Simulation summary

## EuRhIr [Imma]
DFT-r2SCAN results
DOS(E<sub>F</sub>) (with SOC): 1.68 per eV per atom

## BaPt2ZnAl [I-4m2]
DFT-r2SCAN results
DOS(E<sub>F</sub>) (with SOC): 0.41 per eV per atom

## Fe<sub>2</sub>NiIr<sub>6</sub> [P4<sub>2</sub>/mnm]
DFT-r2SCAN results
DOS(E<sub>F</sub>) (with SOC): 0.82 per eV per atom
SOC-corrected cohesive energy: 5.85 eV atom⁻¹

## La2HfIr4Si3 [P-4m2]
DFT-r2SCAN results
DOS(E<sub>F</sub>) (with SOC): 0.38 per eV per atom
SOC-corrected cohesive energy: 6.40 eV atom⁻¹

## Ta2Nb5Au [I4/mmm]
DFT-r2SCAN results
DOS(E<sub>F</sub>) (with SOC): 0.86 per eV per atom

## Zr<sub>5</sub>Si<sub>3</sub>Sb [P6<sub>3</sub>/mcm]
DFT-r2SCAN results
DOS(E<sub>F</sub>) (with SOC): 0.34 per eV per atom

## YAuZn<sub>3</sub> [P2<sub>1</sub>/m]
DFT-r2SCAN results
DOS(E<sub>F</sub>) (with SOC): 0.38 per eV per atom

## PbTe<sub>3</sub> [P4/nmm]
r2SCAN+rVV10 results
DOS(E<sub>F</sub>) (with SOC): 0.47 per eV per atom

## BiNiTe [P3m1]
r2SCAN+rVV10 results
DOS(E<sub>F</sub>) (with SOC): 0.39 per eV per atom

## HfIrPdIn [F-43m]
DFT-r2SCAN results
DOS(E<sub>F</sub>) (with SOC): 0.55 per eV per atom

## K2Au3 [Immm]
DFT-r2SCAN results
DOS(E<sub>F</sub>) (with SOC): 0.21 per eV per atom

## LaPtSn<sub>3</sub> [Cmmm]
DFT-r2SCAN results
DOS(E<sub>F</sub>) (with SOC): 0.26 per eV per atom